Simulation summary

In3AlSbAs3 (Pm) was studied in HSE06 hybrid DFT, where its mean distance from As to its 4 nearest neighbours equals 2.613 Å and its mean distance from Sb to its 4 nearest neighbours equals 2.754 Å. Within r2SCAN meta-GGA, ordered MnAs2.5P1.5 (P1) is found to have a mean distance from As to its 4 nearest neighbours of 2.381 Å. InGa4As4Sb (Cm) was studied in r2SCAN meta-GGA, where its mean distance from As to its 4 nearest neighbours equals 2.512 Å. Be2Ge2PAs3 (C2) was studied in r2SCAN meta-GGA, where its mean distance from As to its 4 nearest neighbours equals 2.341 Å. Within r2SCAN meta-GGA, Ca2AsP3N8 (P1) is found to have a mean distance from As to its 4 nearest neighbours of 1.783 Å.